Relaxed structures from a DFT study of interstitial Ta in Bi3SbTe6 (R-3m)

They can include metastable forms and reference structures, such as a clean host or a free molecule. Learned potentials proposed many of the starting structures, and made any amorphous part.

A periodic cell (Bi18Sb6TaTe36, charge +3), relaxed in r2SCAN+rVV10 with forces of up to 0.16 eV/Å left:
61
Lattice="-4.3691 -2.5225 -10.4233 8.7383 5.045 -10.4233 0 -15.1351 0" pbc="T T T"
Sb 4.344 -7.494 -18.827
Bi 4.305 -0.031 -18.76
Te 4.376 -9.996 -17.122
Te 2.249 -6.326 -17.093
Te 2.068 -13.865 -16.959
Te 4.355 -2.64 -16.894
Ta 4.36 0.009 -15.766
Te 4.386 -12.58 -14.325
Te 0.037 -5.03 -14.252
Te 2.153 -1.231 -14.276
Te 6.586 -1.216 -14.256
Te 2.253 -8.848 -14.177
Te 6.495 -8.823 -14.185
Te 4.361 -5.16 -14.154
Te -0.041 -12.662 -14.146
Bi -2.249 -11.292 -12.476
Sb 4.4 -7.656 -12.461
Bi 0.012 -7.559 -12.501
Bi 2.211 -3.835 -12.467
Bi 6.523 -3.827 -12.468
Bi -2.104 -3.747 -12.479
Sb -0.072 -15.066 -12.429
Bi 2.14 -11.359 -12.445
Bi 4.429 0.034 -12.419
Bi 6.653 3.784 -12.445
Te -2.2 -6.307 -10.48
Te -2.162 -13.9 -10.446
Te -0.005 -10.089 -10.428
Te 4.38 -10.112 -10.428
Te 2.161 -6.282 -10.411
Te 6.553 -6.306 -10.43
Te 0.009 -2.522 -10.426
Te 4.374 -2.495 -10.411
Te 8.719 -2.513 -10.42
Te 2.209 1.263 -10.379
Te 6.543 1.256 -10.433
Bi -2.204 -16.326 -8.399
Bi -0.024 -12.611 -8.357
Bi 2.234 -8.882 -8.385
Bi -2.139 -8.815 -8.424
Bi 6.589 -8.772 -8.419
Sb 0.091 -5.121 -8.446
Bi 4.384 -5.083 -8.365
Bi 2.118 -1.291 -8.36
Bi 6.465 -1.266 -8.392
Sb 4.265 2.423 -8.436
Te 2.242 -11.403 -6.669
Te -2.244 -11.337 -6.693
Te 0.031 -7.514 -6.705
Te 2.115 -3.855 -6.682
Te -0.034 -15.142 -6.604
Te 4.403 -7.588 -6.635
Te 4.332 0.045 -6.648
Te -2.098 -3.785 -6.549
Te 2.258 -13.81 -3.755
Te -0.03 -10.059 -3.817
Te 2.117 -6.249 -3.766
Te 0.051 -2.561 -3.768
Bi -0.009 -12.586 -2.065
Sb 0.102 -4.938 -1.993
Te 0.004 -0.005 -0.033

A periodic cell (Bi18Sb6TaTe36, charge +1, atomic moments summing to 1.2 μB), relaxed in r2SCAN+rVV10 with forces of up to 0.12 eV/Å left:
61
Lattice="-4.3691 -2.5225 -10.4233 8.7383 5.045 -10.4233 0 -15.1351 0" pbc="T T T"
Te 4.367 -12.61 -20.839
Sb 4.435 -7.548 -18.835
Bi 4.338 0.037 -18.804
Te 2.136 -13.834 -17.116
Te 4.353 -9.95 -17.086
Te 2.204 -6.278 -17.03
Te 4.4 -2.487 -16.926
Ta 2.187 -3.758 -15.531
Te -0.092 -5.075 -14.332
Te 4.433 -5.122 -14.291
Te 2.133 -1.133 -14.28
Te 0 -12.714 -14.17
Te 4.372 -12.584 -14.248
Te 2.217 -8.805 -14.157
Te 6.45 -8.743 -14.167
Te 6.637 -1.19 -14.183
Bi 2.198 -11.389 -12.464
Bi -2.182 -11.338 -12.489
Bi 6.548 -11.32 -12.49
Bi 2.226 -3.734 -12.546
Bi 6.608 -3.716 -12.456
Bi 4.439 0.049 -12.453
Sb -0.081 -15.118 -12.411
Bi 0.009 -7.575 -12.449
Sb 4.323 -7.606 -12.416
Bi -2.204 -3.738 -12.446
Te 6.556 1.286 -10.48
Te -2.196 -13.857 -10.41
Te -0.018 -10.062 -10.415
Te 4.36 -10.077 -10.413
Te -2.197 -6.292 -10.417
Te 2.162 -6.294 -10.355
Te 6.526 -6.25 -10.426
Te -0.016 -2.512 -10.355
Te 4.382 -2.492 -10.418
Te 2.2 1.242 -10.428
Bi -2.187 -16.39 -8.361
Bi 0.052 -12.647 -8.375
Sb 4.401 -12.527 -8.415
Bi -2.185 -8.843 -8.384
Bi 2.168 -8.807 -8.364
Bi 6.53 -8.734 -8.375
Sb -0.068 -5.062 -8.393
Bi 4.27 -5.05 -8.4
Bi 2.115 -1.311 -8.397
Bi 6.51 -1.262 -8.434
Te -2.195 -11.38 -6.694
Te 2.28 -11.405 -6.661
Te 2.07 -3.83 -6.67
Te -0.006 -15.134 -6.599
Te -0.032 -7.512 -6.646
Te 4.347 -7.542 -6.6
Te -2.172 -3.808 -6.646
Te 4.379 0.039 -6.605
Te 0.007 -10.069 -3.822
Te 2.151 -6.252 -3.762
Te 0.012 -2.542 -3.764
Te 2.2 -13.824 -3.734
Bi -0.044 -12.55 -2.039
Sb 0.036 -4.999 -2.028
Te 0 -7.543 -0.056

A periodic cell (Bi18Sb6TaTe36, charge +5), relaxed in r2SCAN+rVV10:
61
Lattice="-4.3691 -2.5225 -10.4233 8.7383 5.045 -10.4233 0 -15.1351 0" pbc="T T T"
Sb 4.341 -7.415 -18.817
Bi 4.36 0.017 -18.791
Te 2.112 -13.789 -17.103
Te 4.235 -10.128 -17.083
Te 2.224 -6.302 -17.136
Te 4.331 -2.488 -17.01
Ta 1.994 -11.119 -15.524
Te 4.288 -12.555 -14.265
Te 0.025 -5.123 -14.263
Te 0.091 -12.598 -14.211
Te 2.204 -8.853 -14.152
Te 6.52 -8.762 -14.225
Te 4.378 -5.139 -14.198
Te 2.094 -1.279 -14.15
Te 6.552 -1.179 -14.218
Bi -2.141 -3.851 -12.596
Bi 6.528 -3.714 -12.553
Bi -2.332 -11.289 -12.468
Bi 6.594 -11.272 -12.525
Bi 2.21 -3.859 -12.505
Bi 4.302 0.012 -12.507
Bi -0.171 -7.542 -12.38
Sb 4.556 -7.477 -12.343
Sb -0.012 -0.175 -12.331
Bi 2.228 -11.418 -12.119
Te 6.561 -6.284 -10.529
Te -2.185 -13.896 -10.432
Te -0.051 -10.112 -10.386
Te 4.385 -10.098 -10.435
Te -2.224 -6.294 -10.432
Te 2.199 -6.348 -10.434
Te 8.722 -2.551 -10.407
Te -0.019 -2.515 -10.448
Te 4.352 -2.49 -10.438
Te 6.538 1.273 -10.445
Te 2.194 1.211 -10.343
Bi 6.629 -8.891 -8.668
Bi 2.047 -8.942 -8.485
Bi 4.389 -4.925 -8.516
Sb 0.017 -5.136 -8.353
Bi -2.123 -1.322 -8.424
Bi 6.505 -1.155 -8.382
Bi -0.09 -12.691 -8.331
Sb 4.244 -12.639 -8.349
Bi -2.266 -8.769 -8.314
Bi 2.158 -1.322 -8.27
Te -2.291 -11.377 -6.653
Te 4.431 -7.635 -6.739
Te 0.018 -7.531 -6.657
Te 2.165 -3.877 -6.665
Te -2.105 -3.839 -6.705
Te 2.188 -11.393 -6.64
Te -0.058 -0.045 -6.574
Te 4.344 0.069 -6.626
Te -0.001 -10.06 -3.86
Te -0.03 -2.604 -3.816
Te 2.3 1.287 -3.777
Te 2.074 -6.272 -3.736
Bi 0.073 -12.583 -2.129
Sb -0.09 -4.975 -2.049
Te 0.032 -0.049 -0.1

A periodic cell (Bi18Sb6TaTe36, charge +5), relaxed in r2SCAN+rVV10:
61
Lattice="-4.3691 -2.5225 -10.4233 8.7383 5.045 -10.4233 0 -15.1351 0" pbc="T T T"
Te 4.358 2.514 -20.793
Sb 4.388 -7.4 -18.997
Bi 4.223 -0.058 -18.809
Te 4.403 -10.092 -17.068
Te 2.282 -6.376 -17.099
Te 2.072 1.193 -17.071
Te 4.352 -2.519 -16.995
Te -0.017 -5.023 -14.284
Te 0.026 -12.66 -14.208
Te 6.548 -8.957 -14.156
Te 2.22 -8.822 -14.209
Te 4.386 -5.166 -14.234
Te 2.157 -1.222 -14.206
Te 6.584 -1.245 -14.212
Te 4.493 2.591 -14.158
Bi -2.196 -11.287 -12.574
Sb 4.354 -7.644 -12.55
Bi 2.236 -3.835 -12.578
Bi -0.054 -7.485 -12.515
Bi 6.597 -3.876 -12.513
Bi -2.077 -3.703 -12.469
Sb 0.077 0.042 -12.526
Bi 2.117 -11.293 -12.425
Bi 4.391 -0.096 -12.428
Bi 6.513 3.753 -12.194
Te -2.176 -13.813 -10.488
Te -2.21 -6.301 -10.474
Te 6.549 -6.337 -10.47
Te 0.056 -2.551 -10.493
Te -0.005 -10.084 -10.427
Te 4.329 -10.067 -10.361
Te 2.177 -6.319 -10.417
Te 4.373 -2.536 -10.423
Te 8.724 -2.529 -10.417
Te 6.555 1.204 -10.362
Te 2.194 1.262 -10.443
Bi -2.164 -1.258 -8.79
Sb 0.158 -5.116 -8.577
Bi 0.001 -12.469 -8.434
Bi 6.436 -8.928 -8.381
Bi -2.224 -8.739 -8.36
Bi 4.429 -5.129 -8.356
Bi 2.31 -1.337 -8.432
Sb 4.296 2.479 -8.371
Bi 2.15 -8.8 -8.299
Bi 6.564 -1.311 -8.296
Te -2.256 -11.36 -6.741
Te -0.006 -7.447 -6.681
Te -2.17 -3.754 -6.65
Te 2.14 -3.848 -6.739
Te 2.212 -11.391 -6.646
Te 4.365 -7.595 -6.568
Te 4.346 0.036 -6.644
Te -0.035 -0.024 -6.549
Ta -2.235 -1.29 -5.538
Te 0.011 -10.118 -3.854
Te 2.095 -6.24 -3.809
Te 2.289 1.319 -3.802
Te -0.108 -2.472 -3.739
Sb -0.069 -5.028 -2.127
Bi 0.128 -12.562 -2.04

A periodic cell (Bi18Sb6TaTe36, charge +5), relaxed in r2SCAN+rVV10:
61
Lattice="-4.3691 -2.5225 -10.4233 8.7383 5.045 -10.4233 0 -15.1351 0" pbc="T T T"
Bi 4.366 -0.043 -18.879
Sb 4.237 -7.556 -18.737
Te 4.362 -10.05 -17.069
Te 2.168 -6.337 -17.099
Te 4.342 -2.537 -17.085
Te 2.161 1.219 -17.1
Te 4.471 2.503 -14.353
Te 2.289 -8.727 -14.292
Te -0.017 -5.071 -14.279
Te 6.495 -8.819 -14.24
Te 4.337 -5.112 -14.229
Te 2.113 -1.301 -14.206
Te 6.59 -1.258 -14.22
Te -0.041 -12.666 -14.148
Bi 2.542 -11.163 -12.617
Bi 0.003 -7.546 -12.581
Bi 4.425 -0.017 -12.554
Sb 4.408 -7.519 -12.488
Bi -2.227 -3.912 -12.479
Bi 2.184 -3.872 -12.488
Bi 6.47 -3.795 -12.484
Sb -0.029 -0.463 -12.504
Bi 6.623 3.761 -12.524
Ta -0.025 -12.798 -11.467
Te 0.013 -10.218 -10.491
Te 4.396 -10.098 -10.476
Te -2.176 -6.371 -10.464
Te 2.166 -6.369 -10.468
Te 6.574 -6.321 -10.455
Te -0.013 -2.573 -10.469
Te 4.331 -2.513 -10.468
Te 8.69 -2.533 -10.454
Te 6.524 1.254 -10.466
Te -2.239 -13.863 -10.4
Te 2.213 1.274 -10.408
Bi 4.338 -5.082 -8.463
Bi -2.287 -8.869 -8.357
Bi 2.239 -8.852 -8.391
Bi 6.577 -8.82 -8.368
Sb -0.013 -5.173 -8.394
Bi 6.476 -1.234 -8.412
Bi -2.208 -1.369 -8.31
Bi 2.134 -1.343 -8.322
Sb 4.428 2.554 -8.35
Bi -0.007 -12.656 -8.012
Te 4.361 -7.576 -6.657
Te -0.003 -7.538 -6.71
Te -2.145 -3.889 -6.676
Te 2.131 -3.872 -6.698
Te 4.361 0.058 -6.693
Te -2.313 -11.376 -6.577
Te 2.308 -11.362 -6.594
Te -0.01 -0.095 -6.494
Te -0.118 -10.117 -3.929
Te 2.074 -6.225 -3.854
Te -0.004 -2.645 -3.809
Te 2.212 1.197 -3.809
Bi 1.81 -8.661 -2.2
Bi -0.057 -12.641 -2.147
Sb -0.039 -5.042 -2.038
Te 0.025 0.011 -0.03

A periodic cell (Bi18Sb6TaTe36, charge +2, atomic moments summing to 0.7 μB), relaxed in r2SCAN+rVV10 with forces of up to 0.11 eV/Å left:
61
Lattice="-4.3691 -2.5225 -10.4233 8.7383 5.045 -10.4233 0 -15.1351 0" pbc="T T T"
Bi 4.288 -0.042 -18.859
Sb 4.357 -7.497 -18.814
Te 4.383 -9.974 -17.122
Te 2.248 -6.33 -17.086
Te 4.357 -2.559 -16.954
Te 2.149 1.222 -17.032
Ta 4.364 0.011 -15.517
Te 4.369 -12.468 -14.39
Te 0.036 -5.053 -14.252
Te 2.082 -1.276 -14.288
Te 6.672 -1.295 -14.305
Te 2.25 -8.853 -14.154
Te 6.495 -8.799 -14.181
Te -0.026 -12.675 -14.147
Te 4.355 -5.148 -14.141
Bi 4.432 0.01 -12.558
Bi 0.028 -7.576 -12.489
Bi -2.128 -3.772 -12.495
Bi 2.191 -3.84 -12.453
Bi 6.624 3.783 -12.459
Sb -0.076 -15.09 -12.449
Bi 2.163 -11.374 -12.417
Bi -2.222 -11.328 -12.449
Sb 4.398 -7.631 -12.443
Bi 6.52 -3.824 -12.429
Te -2.211 -6.31 -10.486
Te -2.168 -13.909 -10.431
Te 0 -10.101 -10.411
Te 4.396 -10.132 -10.422
Te 2.165 -6.293 -10.4
Te 6.553 -6.315 -10.415
Te -0.013 -2.536 -10.42
Te 4.358 -2.538 -10.375
Te 8.721 -2.49 -10.425
Te 2.19 1.247 -10.355
Te 6.559 1.258 -10.422
Sb 4.253 2.412 -8.465
Bi -2.205 -16.379 -8.367
Bi -0.02 -12.638 -8.35
Bi 2.245 -8.885 -8.37
Bi -2.143 -8.822 -8.412
Bi 6.587 -8.788 -8.392
Sb 0.065 -5.112 -8.421
Bi 4.379 -5.075 -8.364
Bi 2.111 -1.308 -8.366
Bi 6.468 -1.27 -8.401
Te 2.24 -11.413 -6.668
Te -2.255 -11.336 -6.664
Te 0.049 -7.528 -6.704
Te 2.106 -3.867 -6.665
Te 4.32 0.029 -6.664
Te 4.406 -7.617 -6.605
Te -2.149 -3.829 -6.57
Te -0.042 -0.027 -6.585
Te 2.246 -13.813 -3.761
Te -0.033 -10.068 -3.789
Te 2.141 -6.285 -3.751
Te 0.026 -2.584 -3.773
Bi -0.005 -12.576 -2.052
Sb 0.101 -4.979 -1.985
Te 0.001 -0.031 -0.03

A periodic cell (Bi18Sb6TaTe36, charge +4, atomic moments summing to 0.7 μB), relaxed in r2SCAN+rVV10 with forces of up to 0.15 eV/Å left:
61
Lattice="-4.3691 -2.5225 -10.4233 8.7383 5.045 -10.4233 0 -15.1351 0" pbc="T T T"
Bi 4.424 -0.029 -19.022
Sb 4.33 -7.493 -18.806
Te 4.377 -10.009 -17.121
Te 2.244 -6.331 -17.069
Te 2.101 -13.902 -17.014
Te 4.35 -2.553 -16.963
Ta 4.289 0.08 -15.863
Te 0.05 -5.03 -14.266
Te -0.036 -12.667 -14.153
Te 2.27 -8.864 -14.199
Te 6.497 -8.836 -14.188
Te 4.359 -5.156 -14.16
Te 6.508 -1.155 -14.189
Te 4.412 2.463 -14.235
Te 2.252 -1.183 -14.148
Bi 0.055 -7.587 -12.556
Bi -2.244 -11.279 -12.469
Sb 4.412 -7.648 -12.473
Bi -2.089 -3.754 -12.506
Bi 6.514 -3.786 -12.498
Sb -0.104 -15.055 -12.422
Bi 2.14 -11.372 -12.445
Bi 2.205 -3.863 -12.445
Bi 6.671 3.795 -12.422
Bi 4.378 0.001 -12.248
Te -2.157 -6.34 -10.504
Te -2.172 -13.885 -10.443
Te -0.005 -10.089 -10.43
Te 4.379 -10.127 -10.431
Te 2.174 -6.304 -10.417
Te 6.549 -6.302 -10.421
Te 0.015 -2.53 -10.424
Te 4.379 -2.535 -10.381
Te 8.714 -2.525 -10.418
Te 6.566 1.263 -10.377
Te 2.169 -13.86 -10.335
Sb 0.122 -5.129 -8.476
Sb 4.229 2.407 -8.458
Bi -2.187 -16.291 -8.4
Bi 2.222 -8.891 -8.368
Bi -2.14 -8.822 -8.417
Bi 6.584 -8.727 -8.449
Bi 6.452 -1.269 -8.375
Bi -0.057 -12.583 -8.32
Bi 4.383 -5.108 -8.322
Bi 2.113 -1.298 -8.325
Te 2.237 -11.407 -6.658
Te -2.265 -11.333 -6.656
Te 0.027 -7.515 -6.704
Te 2.106 -3.867 -6.666
Te -0.041 -15.138 -6.586
Te 4.396 -7.602 -6.615
Te -2.149 -3.824 -6.643
Te 4.331 0.048 -6.634
Te 2.259 -13.809 -3.759
Te -0.021 -10.053 -3.832
Te 2.113 -6.253 -3.78
Te 0.048 -2.563 -3.776
Bi -0.018 -12.54 -2.105
Sb 0.101 -4.943 -2.022
Te 0.009 0.002 -0.028

A periodic cell (Bi18Sb6TaTe36, charge +5), relaxed in HSE06 with forces of up to 0.11 eV/Å left:
61
Lattice="-4.3691 -2.5225 -10.4233 8.7383 5.045 -10.4233 0 -15.1351 0" pbc="T T T"
Bi 4.53 -0.086 -18.863
Sb 4.335 -7.54 -18.759
Te 4.344 -9.995 -17.087
Te 2.25 -6.324 -17.114
Te 4.397 -2.54 -17.102
Te 2.275 1.312 -16.991
Te 4.437 2.562 -14.251
Te 0.01 -12.855 -14.165
Te 2.251 -8.824 -14.188
Te 6.524 -8.784 -14.18
Te 0.003 -5.099 -14.17
Te 6.591 -1.207 -14.189
Te 1.979 -1.132 -14.165
Te 4.343 -5.145 -14.126
Bi 2.283 -11.345 -12.527
Sb 4.381 -7.528 -12.532
Bi 4.424 0.083 -12.528
Bi 6.641 3.835 -12.501
Bi -2.25 -11.382 -12.446
Bi 0.059 -7.635 -12.45
Bi -2.148 -3.886 -12.433
Bi 2.126 -3.826 -12.444
Bi 6.526 -3.698 -12.449
Sb -0.033 -0.019 -12.243
Te -2.188 -13.873 -10.378
Te 4.348 -10.174 -10.368
Te 0.009 -10.129 -10.417
Te -2.187 -6.305 -10.436
Te 2.179 -6.303 -10.431
Te 6.553 -6.309 -10.435
Te -4.355 -2.514 -10.427
Te -0.001 -2.526 -10.378
Te 4.34 -2.495 -10.416
Te 6.471 1.285 -10.369
Te 2.223 1.283 -10.308
Sb 4.336 2.503 -8.803
Bi -0.121 -12.711 -8.38
Bi -2.147 -8.893 -8.368
Bi 2.2 -8.732 -8.419
Bi 6.559 -8.647 -8.439
Bi 4.331 -4.979 -8.368
Bi 2.039 -1.316 -8.38
Bi 6.645 -1.296 -8.42
Sb 0.007 -5.088 -8.335
Bi -2.236 -1.29 -8.32
Te -2.262 -11.399 -6.664
Te 0.017 -7.502 -6.691
Te 4.368 -7.534 -6.678
Te -2.114 -3.852 -6.664
Te 2.104 -3.826 -6.663
Te -0.058 -0.033 -6.598
Te 2.144 -11.341 -6.524
Te 4.359 -0.041 -6.523
Ta 4.444 2.565 -5.766
Te 0.024 -2.57 -3.757
Te -0.046 -10.06 -3.747
Te 2.084 -6.279 -3.703
Te 2.434 1.405 -3.665
Sb 0.04 -5.053 -2.11
Bi -0.071 -12.53 -2.01
Te 0 -7.574 -0.008

A periodic cell (Bi18Sb6TaTe36, charge +4, net moment 1 μB), relaxed in HSE06 with forces of up to 0.12 eV/Å left:
61
Lattice="-4.3691 -2.5225 -10.4233 8.7383 5.045 -10.4233 0 -15.1351 0" pbc="T T T"
Bi 4.517 -0.084 -18.873
Sb 4.34 -7.537 -18.761
Te 4.348 -9.996 -17.094
Te 2.24 -6.319 -17.123
Te 4.396 -2.53 -17.103
Te 2.293 1.322 -16.978
Te 0.005 -12.848 -14.154
Te 2.256 -8.824 -14.17
Te 6.52 -8.787 -14.171
Te 0.002 -5.094 -14.191
Te 6.592 -1.199 -14.17
Te 1.986 -1.138 -14.153
Te 4.426 2.554 -14.234
Te 4.345 -5.138 -14.121
Bi -2.243 -11.372 -12.467
Bi 2.284 -11.343 -12.491
Bi 0.059 -7.622 -12.459
Sb 4.383 -7.544 -12.497
Bi -2.141 -3.841 -12.472
Bi 2.137 -3.824 -12.465
Bi 6.537 -3.705 -12.458
Bi 4.426 0.083 -12.491
Bi 6.629 3.828 -12.481
Sb -0.036 -0.021 -12.247
Te -2.19 -13.871 -10.379
Te 4.355 -10.172 -10.371
Te 0.009 -10.129 -10.417
Te -2.181 -6.299 -10.437
Te 2.181 -6.3 -10.434
Te 6.56 -6.308 -10.435
Te -4.348 -2.51 -10.425
Te -0.002 -2.529 -10.378
Te 4.339 -2.495 -10.416
Te 2.141 1.236 -10.394
Te 6.477 1.29 -10.373
Sb 4.254 2.456 -8.645
Bi -0.107 -12.709 -8.383
Bi -2.156 -8.877 -8.375
Bi 2.219 -8.757 -8.423
Bi 6.554 -8.659 -8.447
Bi 4.342 -4.995 -8.376
Bi 2.046 -1.305 -8.382
Bi 6.635 -1.267 -8.425
Sb 0.011 -5.083 -8.336
Bi -2.214 -1.278 -8.329
Te -2.259 -11.392 -6.668
Te 0.017 -7.512 -6.697
Te 4.375 -7.537 -6.678
Te -2.116 -3.848 -6.669
Te 2.114 -3.829 -6.666
Te -0.045 -15.158 -6.582
Te 4.358 -0.032 -6.552
Te 2.151 -11.347 -6.549
Ta 4.485 2.588 -5.687
Te 2.363 -13.767 -3.765
Te -0.039 -10.066 -3.771
Te 2.093 -6.28 -3.699
Te 0.019 -2.573 -3.745
Sb 0.027 -5.045 -2.074
Bi -0.03 -12.546 -2.048
Te 0.004 -7.574 -0.012

A periodic cell (Bi18Sb6TaTe36, charge +3), relaxed in HSE06:
61
Lattice="-4.3691 -2.5225 -10.4233 8.7383 5.045 -10.4233 0 -15.1351 0" pbc="T T T"
Bi 4.49 -0.07 -18.862
Sb 4.347 -7.544 -18.766
Te 4.349 -10.001 -17.105
Te 2.249 -6.319 -17.135
Te 4.389 -2.529 -17.107
Te 2.365 1.365 -16.881
Te 6.51 -8.795 -14.157
Te 0 -5.092 -14.207
Te 4.453 2.571 -14.205
Te 0.009 -12.82 -14.141
Te 2.265 -8.816 -14.143
Te 4.353 -5.153 -14.119
Te 2.008 -1.151 -14.14
Te 6.605 -1.199 -14.144
Bi -2.247 -11.35 -12.497
Bi 0.042 -7.624 -12.456
Bi -2.147 -3.781 -12.539
Bi 2.154 -3.839 -12.496
Bi 6.527 -3.719 -12.455
Bi 2.309 -11.333 -12.448
Sb 4.396 -7.573 -12.429
Bi 4.446 0.099 -12.45
Bi 6.634 3.83 -12.441
Sb 0.009 0.006 -12.229
Te 2.044 1.18 -10.509
Te -2.188 -13.867 -10.379
Te 4.359 -10.168 -10.377
Te 0.007 -10.124 -10.425
Te -2.195 -6.276 -10.429
Te 2.178 -6.304 -10.435
Te 6.574 -6.33 -10.428
Te -4.338 -2.504 -10.43
Te 0.003 -2.528 -10.379
Te 4.343 -2.5 -10.424
Te 6.481 1.291 -10.377
Bi -0.109 -12.715 -8.41
Bi -2.155 -8.847 -8.405
Bi 2.229 -8.757 -8.447
Bi 6.553 -8.688 -8.437
Bi 4.368 -5.009 -8.405
Bi -2.216 -1.279 -8.362
Bi 2.041 -1.305 -8.41
Bi 6.638 -1.259 -8.448
Sb 4.149 2.395 -8.386
Sb 0.008 -5.076 -8.344
Te -2.253 -11.384 -6.69
Te 0.019 -7.505 -6.712
Te 4.373 -7.545 -6.683
Te -2.117 -3.845 -6.682
Te 2.121 -3.826 -6.69
Te 2.147 -11.343 -6.554
Te -0.047 -0.027 -6.603
Te 4.358 -0.036 -6.554
Ta 4.532 2.617 -5.619
Te 2.245 1.296 -3.931
Te -0.04 -10.066 -3.783
Te 2.082 -6.267 -3.696
Te 0.007 -2.577 -3.734
Bi 0.022 -12.581 -2.115
Sb 0.008 -5.018 -2.007
Te -0.001 -7.574 -0.012

A periodic cell (Bi18Sb6TaTe36, charge +2, net moment 1 μB), relaxed in HSE06:
61
Lattice="-4.3691 -2.5225 -10.4233 8.7383 5.045 -10.4233 0 -15.1351 0" pbc="T T T"
Sb 4.34 -7.555 -18.795
Bi 4.431 -0.039 -18.796
Te 4.358 -9.994 -17.103
Te 2.243 -6.326 -17.147
Te 4.375 -2.53 -17.095
Te 2.382 1.375 -16.901
Te 0.021 -12.78 -14.156
Te 6.517 -8.792 -14.162
Te 0.002 -5.099 -14.205
Te 2.049 -1.16 -14.156
Te 4.46 2.575 -14.215
Te 2.265 -8.802 -14.141
Te 4.35 -5.145 -14.131
Te 6.617 -1.205 -14.141
Bi -2.269 -11.336 -12.472
Bi 2.315 -11.321 -12.454
Bi 2.155 -3.865 -12.472
Bi -2.15 -3.782 -12.533
Bi 4.46 0.098 -12.455
Bi 0.012 -7.611 -12.447
Sb 4.398 -7.573 -12.426
Bi 6.523 -3.752 -12.445
Bi 6.627 3.826 -12.443
Sb 0.067 0.039 -12.261
Te 2.193 -6.303 -10.458
Te 2.077 1.199 -10.501
Te -2.183 -13.874 -10.386
Te 0.012 -10.132 -10.43
Te 4.37 -10.148 -10.388
Te -2.189 -6.273 -10.447
Te 6.58 -6.327 -10.447
Te -4.335 -2.502 -10.434
Te 0 -2.521 -10.386
Te 4.338 -2.491 -10.43
Te 6.504 1.291 -10.389
Bi -0.107 -12.702 -8.419
Bi -2.177 -8.836 -8.422
Bi 2.215 -8.814 -8.421
Bi 6.551 -8.756 -8.371
Sb -0.005 -5.076 -8.373
Bi 4.367 -5.034 -8.422
Bi -2.211 -1.276 -8.368
Bi 2.053 -1.309 -8.418
Bi 6.582 -1.242 -8.422
Sb 4.173 2.409 -8.3
Te -2.263 -11.376 -6.71
Te 4.366 -7.557 -6.671
Te 0.011 -7.507 -6.724
Te -2.108 -3.841 -6.681
Te 2.123 -3.839 -6.71
Te 2.102 -11.323 -6.555
Te 4.351 -0.085 -6.555
Te -0.038 -0.021 -6.611
Ta 4.504 2.601 -5.546
Te 2.255 1.302 -3.941
Te -0.045 -10.062 -3.781
Te 2.088 -6.273 -3.709
Te 0.013 -2.572 -3.739
Bi 0.019 -12.583 -2.11
Sb 0.008 -5.017 -2.005
Te 0.007 -7.562 -0.035

A periodic cell (Bi18Sb6TaTe36, charge +1, net moment 2 μB), relaxed in HSE06 with forces of up to 0.10 eV/Å left:
61
Lattice="-4.3691 -2.5225 -10.4233 8.7383 5.045 -10.4233 0 -15.1351 0" pbc="T T T"
Sb 4.34 -7.562 -18.803
Bi 4.39 -0.028 -18.799
Te 4.348 -10.011 -17.117
Te 2.228 -6.318 -17.143
Te 4.378 -2.525 -17.077
Te 2.337 1.35 -16.918
Te 0.034 -12.805 -14.158
Te 2.27 -8.808 -14.151
Te 6.517 -8.766 -14.173
Te -0.005 -5.105 -14.222
Te 4.345 -5.084 -14.173
Te 6.613 -1.198 -14.15
Te 2.037 -1.134 -14.157
Te 4.443 2.564 -14.212
Bi -2.237 -11.356 -12.51
Bi 0.008 -7.614 -12.471
Bi -2.135 -3.802 -12.505
Bi 2.154 -3.826 -12.511
Bi 6.519 -3.754 -12.471
Bi 6.621 3.822 -12.476
Bi 2.315 -11.321 -12.446
Sb 4.394 -7.576 -12.43
Bi 4.463 0.099 -12.444
Sb 0.07 0.04 -12.248
Te 4.38 -10.071 -10.479
Te 2.193 -6.292 -10.459
Te 6.568 -6.317 -10.45
Te 6.574 1.261 -10.478
Te -2.198 -13.868 -10.379
Te 0.009 -10.137 -10.428
Te -2.187 -6.288 -10.45
Te -4.342 -2.506 -10.431
Te -0.001 -2.537 -10.379
Te 4.334 -2.491 -10.427
Te 2.13 1.229 -10.431
Bi -0.087 -12.684 -8.391
Bi -2.193 -8.85 -8.412
Bi 2.213 -8.787 -8.42
Bi 6.539 -8.796 -8.375
Sb -0.008 -5.071 -8.381
Bi 4.348 -5.041 -8.413
Bi -2.19 -1.265 -8.373
Bi 2.081 -1.299 -8.388
Bi 6.603 -1.256 -8.417
Sb 4.265 -12.669 -8.199
Te -2.276 -11.379 -6.693
Te 4.371 -7.557 -6.654
Te 0.011 -7.523 -6.721
Te 2.117 -3.85 -6.694
Te -2.125 -3.841 -6.694
Te -0.027 -15.149 -6.595
Te 2.057 -11.29 -6.56
Te 4.36 -0.145 -6.555
Ta 4.38 2.526 -5.492
Te 2.259 -13.828 -3.86
Te -0.052 -10.067 -3.799
Te 2.136 -6.305 -3.749
Te 0.038 -2.587 -3.748
Bi 0.007 -12.562 -2.083
Sb 0.003 -5.019 -2.006
Te 0.015 -7.568 -0.035
